{"compound": "(11-20) rhombohedral K1 Rh1 Se2 surface", "space_group": "R-3m", "system": "9.6 Å film", "method": "PBEsol", "E_vac − E_VBM [eV]": 3.7}
{"compound": "monoclinic Hf1 Se2 Te2 Zr1", "space_group": "Pm", "system": "free-standing 2D crystal, 2 layers", "method": "HSE06+D3(BJ)", "remark": "doubtful: this k-mesh is coarse for a metal", "E_vac − E_VBM [eV]": 5.1}
{"compound": "rhombohedral Br2 Cd1", "space_group": "R-3m", "system": "free-standing 2D crystal, 2 layers", "method": "HSE12s", "E_vac − E_VBM [eV]": 8.2}
{"compound": "(001) triclinic Ca2 Mo1 N3 surface", "space_group": "P-1", "system": "11.8 Å film", "method": "HSE06", "E_vac − E_VBM [eV]": 4.7}